Calculated properties

With HSE06, we obtain for neutral V_N (4-fold site) in monoclinic CaRbH6N3 (space group C2/c) (vs. pure elements, 44 atoms/cell) (remark: doubtful: it includes the strain energy of another functional's geometry) an E_form of 3.03 eV.
Calculations on neutral Ru_Ca in tetragonal RuCa6O8 (space group I4/mmm) (vs. pure elements, 30 atoms/cell) with BEEF-vdW (remark: doubtful: it includes the strain energy of another functional's geometry) yield an E_form of 5.66 eV.
Calculations on a neutral Pb vacancy (next to 3 S and 3 Se) in Pb3SSe2 (space group P21/m) (24-atom cell, from the pure elements) with SCAN yield an E_form of 2.45 eV.
With SevenNet-0 (machine-learned potential), we obtain for a neutral I-on-Pd antisite in Cs2PdI2Br4 (space group I4/mmm) (36-atom cell, from the pure elements) an E_form of 1.14 eV.
Calculations on neutral Pt_Si in tetragonal ZnPt2CaSi (space group P4/nmm) (vs. pure elements, 30 atoms/cell) with GGA-PBEsol yield an E_form of 1.41 eV.
Calculations on neutral V_Sc (next to 2 O, 1 P and 3 S) in triclinic Sc6P2S3O (space group P-1) (vs. pure elements, 36 atoms/cell) with vdW-DF3-opt2 (remark: doubtful: it includes the strain energy of another functional's geometry) yield an E_form of 1.43 eV.
With SCAN, we obtain for a neutral Au vacancy in AgAuAl2O4 (space group P-6m2) (32-atom cell, from the pure elements) (remark: doubtful: it includes the strain energy of another functional's geometry) an E_form of 0.12 eV.
With vdW-DF-C09, we obtain for neutral V_Se (site 2 of 4) in monoclinic LaKGeSe4 (space group P21) (vs. pure elements, 28 atoms/cell) (remark: doubtful: it includes the strain energy of another functional's geometry) an E_form of 1.32 eV.
With LDA, we obtain for neutral V_Ge (site 1 of 7) in monoclinic Ge7Si2C3 (space group Cm) (vs. pure elements, 36 atoms/cell) (remark: doubtful: it includes the strain energy of another functional's geometry) an E_form of 1.54 eV.
Calculations on neutral Bi_La in monoclinic BiLaRb2Se4 (space group P2/m) (vs. pure elements, 32 atoms/cell) with MACE-MPA-0 (machine-learned potential) yield an E_form of 4.12 eV.
Calculations on neutral V_Ta (4-fold site) in triclinic W2Ta2S7Te (space group P1) (vs. pure elements, 24 atoms/cell) with HSE06+D3(BJ) (remark: doubtful: it includes the strain energy of another functional's geometry) yield an E_form of 5.07 eV.
With GGA-PBEsol, we obtain for neutral V_O (site 4 of 6) in triclinic MnRbO2 (space group P-1) (vs. pure elements, 24 atoms/cell) (remark: not the ground state; doubtful: the run may have ended in a false, metastable or unconverged electronic or spin state) an E_form of 4.16 eV.
With r²SCAN+SOC, we obtain for neutral V_Pd (site 1 of 5) in tetragonal Bi3Pd12Pt (space group P4/mmm) (vs. pure elements, 32 atoms/cell) (remark: doubtful: it includes the strain energy of another functional's geometry) an E_form of 1.49 eV.
With HSE06, we obtain for a neutral As vacancy (next to 3 Hf and 3 Zr) in Hf3ZrSb2As2 (space group P3m1) (32-atom cell, from the pure elements) (remark: doubtful: it includes the strain energy of another functional's geometry) an E_form of 4.74 eV.
Calculations on a neutral Sr vacancy (14-fold site) in Sr3Ga8 (space group P-1) (44-atom cell, Ga-rich) with r²SCAN+SOC (remark: doubtful: it includes the strain energy of another functional's geometry) yield an E_form of 1.23 eV.
Calculations on neutral Ni_i in triclinic Ni2Pd2TiZr2As4 (space group P1) (vs. pure elements, 33 atoms/cell) with r²SCAN yield an E_form of 0.31 eV.
With AM05, we obtain for neutral V_Mg (site 3 of 5) in tetragonal SnInMg14 (space group P4/mmm) (vs. pure elements, 32 atoms/cell) (remark: doubtful: it includes the strain energy of another functional's geometry) an E_form of 0.73 eV.
Calculations on neutral V_W in cubic Mo3W (space group Pm-3n) (32-atom cell, W-rich growth conditions) with GGA-PBEsol yield an E_form of 3.27 eV.
With MACE-MPA-0 (machine-learned potential), we obtain for neutral V_Bi in tetragonal BiPtCa4O (space group I4mm) (vs. pure elements, 35 atoms/cell) an E_form of 2.53 eV.
With SG4, we obtain for neutral Ag_Ge in tetragonal HgCuAgGeSe4 (space group I-4) (vs. pure elements, 32 atoms/cell) (remark: doubtful: it includes the strain energy of another functional's geometry) an E_form of 1.64 eV.
Calculations on neutral V_Al (site 1 of 3) in rhombohedral Al7P4Sb3 (space group R3) (vs. pure elements, 42 atoms/cell) with HSE06 (remark: doubtful: it includes the strain energy of another functional's geometry) yield an E_form of 5.54 eV.
Calculations on a neutral N interstitial in Ru5CuAl6 (space group Immm) (24-atom cell, from the pure elements) with HSE06 (remark: doubtful: it includes the strain energy of another functional's geometry) yield an E_form of 1.18 eV.
Calculations on a neutral Bi interstitial in Rh3Bi2S2 (space group I213) (28-atom cell, from the pure elements) with PET-OMat-S (machine-learned potential) yield an E_form of 2.62 eV.
With LDA, we obtain for a neutral Ga vacancy in CuAu-ordered Ga2AsSb (space group P-4m2) (32-atom cell, from the pure elements) (remark: doubtful: it includes the strain energy of another functional's geometry) an E_form of 2.58 eV.